Computed values

compound, symmetry, method, bulk modulus [GPa], measured
C1 O2, "P42/mnm, no. 136", HSE06+D3, 6, "C1 O2 (I, Pa-3): bulk modulus 6 GPa (high-pressure phase, zero-pressure value)"
Ir1 Si2 Ti1 Y2, "P-4m2, no. 115", PET-OMat-S (machine-learned potential), 105, -
FeIr4Mg3, P4/mmm, MACE-MPA-0 (machine-learned potential), 175, -
Mn2 O6 Ti1 Zn1, "R3, no. 146", PET-OMat-S (machine-learned potential), 139, -